zinc monoarsenide (P2_1/c, no. 14), temperature: 300, bands: hse06, carriers: electrons, doping: 19 | r2SCAN's bands fitted to HSE06's (with spin-orbit coupling) | HSE06+SOC band gap of the bands used 0.86 eV
Bi2Ba4Te (I-42d, no. 122), temperature: 900, bands: hse06, carriers: electrons, doping: 19 | r2SCAN's bands fitted to HSE06's (with spin-orbit coupling) | HSE06+SOC band gap of the bands used 0.95 eV
HfCuRbS3 (Cmcm, no. 63), temperature: 900, bands: hse06, carriers: electrons, doping: 19 | r2SCAN's bands fitted to HSE06's (with spin-orbit coupling) | HSE06+SOC band gap of the bands used 1.66 eV
antimony selenide (P2_1/m, no. 11), temperature: 600, bands: hse06, carriers: electrons, doping: 19 | r2SCAN's bands fitted to HSE06's (with spin-orbit coupling) | HSE06+SOC band gap of the bands used 0.58 eV
Ga3Hg2Cu3Ge4Te16 (P-4, no. 81), temperature: 600, bands: hse06, carriers: electrons, doping: 19 | r2SCAN's bands fitted to HSE06's (with spin-orbit coupling) | HSE06+SOC band gap of the bands used 0.93 eV
stannite-type CdCu2SiTe4, temperature: 600, bands: hse06, carriers: electrons, doping: 19 | r2SCAN's bands fitted to HSE06's (with spin-orbit coupling) | HSE06+SOC band gap of the bands used 1.13 eV
GaInTe5 (I-4, no. 82), temperature: 600, bands: hse06, carriers: electrons, doping: 19 | r2SCAN's bands fitted to HSE06's (with spin-orbit coupling) | HSE06+SOC band gap of the bands used 1.55 eV
ordered HgW1.5Mo0.5Se3S (R-3m, no. 166) | r2SCAN's bands fitted to HSE06's (with spin-orbit coupling) | HSE06+SOC band gap of the bands used 0.60 eV
Ca6CBi2 (Fm-3m, no. 225), temperature: 900, bands: hse06, carriers: electrons, doping: 19 | r2SCAN's bands fitted to HSE06's (with spin-orbit coupling) | HSE06+SOC band gap of the bands used 0.76 eV
germanium monoxide (P2_12_12_1, no. 19) | r2SCAN's bands fitted to HSE06's (with spin-orbit coupling) | HSE06+SOC band gap of the bands used 1.63 eV
Ge2As3P (Pmm2), temperature: 900, bands: hse06, carriers: holes, doping: 19 | r2SCAN's bands fitted to HSE06's (with spin-orbit coupling) | HSE06+SOC band gap of the bands used 1.58 eV
magnesium orthovanadate (R-3m, no. 166) | r2SCAN's bands fitted to HSE06's (with spin-orbit coupling) | HSE06+SOC band gap of the bands used 4.97 eV